DFT results

ordered Zr$_{0.25}$Ti$_{0.75}$Au (P4mm, tetragonal) by PBEsol => stiffness matrix element C33 225.9 GPa, stiffness matrix element C44 93.91 GPa, ν (Hill average) 0.307, speed of sound (longitudinal, polycrystalline) 4.481 km s⁻¹, transverse sound velocity v$_{t}$ of the polycrystalline aggregate 2.363 km s⁻¹, Debye temperature Θ$_{D}$ from the average sound velocity 304.7 K